Computed values

Formula, Space group, Method, Result
PtLa6Br10, P-1, r²SCAN+rVV10, mean atoms-in-molecules (AIM) charge on La 1.71 e; mean atoms-in-molecules (AIM) charge on Pt -2.78 e; mean atoms-in-molecules (AIM) charge on Br -0.75 e
PtRhLaP2, P4/nmm, r²SCAN, mean atoms-in-molecules (AIM) charge on La 1.63 e; mean atoms-in-molecules (AIM) charge on Rh -0.32 e; mean atoms-in-molecules (AIM) charge on Pt -0.71 e; mean atoms-in-molecules (AIM) charge on P -0.30 e